SG4 gives the (100) surface plane of Cu5Mg (space group #12) (film thickness 7.8 Å) a work function Φ of 4.41 eV. HSE gives Tl substituting for Al (TlAl) in AlZn3Pd4Sr2 (space group #115) (1 out of 4) (remark: doubtful: it includes the strain energy of another functional's geometry) an energy of substitution of 0.73 eV. GGA-PBEsol predicts that Sn substituting for Al in ZnAl2Se4 (space group I-42m) (1 in 10) has an energy of substitution of 2.01 eV. r²SCAN predicts that Ge substituting for B (GeB) (next to 4 As) in B4PAs2Sb (space group #160) (1 out of 16) has an energy of substitution of 2.27 eV. GGA-PBEsol gives a neutral Cl vacancy (VCl) in AmCl3 (space group #176) (24-atom supercell) a net magnetic moment of the simulation cell (spin only) of 37 Bohr magnetons and a highest spin magnetic moment among all atomic sites of 5.917 Bohr magnetons. HISS predicts that the (100) surface of PtPdZn4 (space group C2/m) (12.2 Å film) (remark: doubtful) has a work function Φ of 3.86 eV. GGA-PBEsol predicts that a (001)-oriented film of Ag8Y3 (~11 Å thick ({210} of the parent cubic lattice), outermost Ag replaced by Cu) has a N(E) within ~0.2 eV of EF of 0.559 states/eV per atom. HSE gives Se substituting for P (SeP) (site 4 of 4) in Zr7P4 (space group #2) (1 out of 16) a N(E) within ~0.4 eV of EF of 0.463 states/eV per atom. EAM (force field) predicts that Al3Cu2Ni3 (space group #2) has an incompressibility of 70 GPa. r²SCAN predicts that Ag2Pd6B (space group #225) has an a-axis lattice constant of 8.095 Å. r²SCAN predicts that the (110) surface plane of VTa3 (space group #225) (film thickness 4.5 Å) has a mean NN distance of 2.596 Å, a distance between the top and bottom atomic planes of the slab of 2.199 Å and a minimum distance between any two atoms of 2.565 Å. r²SCAN+SOC gives the (101) surface plane of Cu2BaP2 (space group #139) (film thickness 11.3 Å) (remark: doubtful: it includes the strain energy of another functional's geometry) a surface energy per unit area of 0.79 J m-2. rev-vdW-DF2 predicts that a 2D sheet of GaTeSiAs (space group #156) (layer count 4) (remark: doubtful) has a CBM depth below vacuum of 4.84 eV. rev-vdW-DF2 gives a 2D sheet of ZrHf2Se6 (space group #12) (layer count 2) a CBM depth below vacuum of 5.29 eV. GGA-PBEsol gives Tl substituting for In (TlIn) in SnInZr2 (space group #123) (1 out of 8) a N(E) within ~0.4 eV of EF of 0.561 states/eV per atom. HSE predicts that the (10-11) surface plane of Hf2CN4 (space group #164) (film thickness 8.5 Å) has a theoretical lowest direct band-gap energy E_dir of 4.069 eV.